[revPBE+D3(BJ)] Bi2 Te3 (R-3m, #166), 2D sheet, 2 layers: electron affinity = 4.04 eV; vs experiment: Bi2 Te3 (R-3m): electron affinity = 5.2 eV
[DFT-PBEsol] In3GaAl2P6 (P3m1), neutral P vacancy (site 3 of 6), 36-atom cell, from the pure elements (remark: doubtful): formation enthalpy = 2.21 eV
[DFT-PBEsol] C1 Hf1 (P6_3mc, #186): heat of formation = -0.41 eV atom⁻¹; vs experiment: C1 Hf1 (B1, Fm-3m): formation enthalpy = -230.3 kJ/mol (298 K)
[revPBE] Ag (Fm-3m), (111) surface, 12.0 Å film (remark: doubtful: it includes the strain energy of another functional's geometry): surface energy per unit area = 0.59 J m⁻²; vs experiment: Ag (Fm-3m): mean surface energy = 1.14 J/m² (crystal-vapour)
[DFT-PBE] Al1 Ga1 N6 Sc4 (C2/m, #12), (010) facet, 9.2 Å film: E_vac − E_VBM = 3.47 eV
[DFT-PBE] Hf2 S6 Zr1 (C2/m, #12), 2D sheet, 1 layer (remark: doubtful: it includes the strain energy of another functional's geometry): heat of formation = -1.63 eV atom⁻¹
[DFT-r2SCAN] Ag1 Au2 Sn1 (Cmcm, #63), (001) facet, 12.3 Å film (remark: doubtful): density of states within about 0.2 eV of the Fermi energy = 0.296 states/eV per atom
[PET-MAD-S 1.6 (machine-learned potential)] Br2 Cl3 Na5 (C2/m, #12): heat of formation = -2.02 eV atom⁻¹
[DFT-PBE] Ge3 Si5 (P3m1, #156), neutral Ge vacancy (site 1 of 3), 32-atom cell (remark: doubtful): total spin moment per cell = 0.107 μ_B, maximum spin magnetic moment on a single atom = 0.025 μ_B
[r2SCAN+rVV10] HfSnSi2O8 (I-4m2) (remark: doubtful: it includes the strain energy of another functional's geometry): HfSiO4–SnSiO4 mixing energy (I41/amd endmembers as reference) = -3.237 meV atom⁻¹
[r2SCAN+D4] Al4 As3 Sb1 (P-42m, #111), neutral As vacancy (site 1 of 2), under +1.5% of biaxial strain in the (001) plane, 64-atom cell, from the pure elements (remark: doubtful: it includes the strain energy of another functional's geometry): formation enthalpy = 4.55 eV
[DFT-PBEsol] Al1 In2 O6 Sc1 (R3, #146): volumetric mass density = 5.841 g/cm^3, mean NN distance = 1.988 angstrom, lattice parameter along the a axis = 5.290 angstrom, lattice parameter c = 13.99 angstrom, mean nearest-neighbour (NN) distance of indium for a coordination number of 6 = 2.187 angstrom, mean nearest-neighbour (NN) distance of aluminum for a coordination number of 6 = 1.950 angstrom